Crystal  Space group  Case  Theory  Remark  CBM effective mass [m₀]
Sn3SiS4Se4  P2/m  -  rev-vdW-DF2  -  0.34
C₄H₁₀Br₂CuN₁₀  P1̄, no. 2  P = 4 GPa  rVV10  doubtful  4.32
ilmenite-type zinc metatitanate  -  uniaxial [0001] strain of +1%  DFT-LDA  -  2.84
Pb3Cd2S5  I4/mmm  -  r2SCAN+rVV10  -  0.26
BaO₆PbSn₂  Amm2, no. 38  -  DFT (PBEsol)  -  0.37
BiNa₂O₄Y  P2/m, no. 10  -  optB88-vdW  -  0.45
O₆Pb₂SnTi  P4mm, no. 99  -  DFT (PBEsol)  -  0.49
BrCs₂I₅K₄  Amm2, no. 38  applied [001]–[010] shear of +3.6%  r2SCAN meta-GGA  -  0.37
LiLuNiPb  F4̄3m, no. 216  (001) in-plane biaxial strain of +1.5%, no out-of-plane cell relaxation  DFT (PBEsol)  doubtful: the gap is so narrow that the bands may be inverted  0.66
Al₃Ga₂N₅  Imm2, no. 44  applied [001]–[100] shear of +4.5%  r2SCAN meta-GGA  -  0.27
magnesium orthogermanate (Mg₂GeO₄)  I4/mmm, no. 139  P = 16 GPa  vdW-DF-cx  -  0.32
BaN₂Zr  P4/nmm, no. 129  -  r2SCAN+rVV10  -  0.31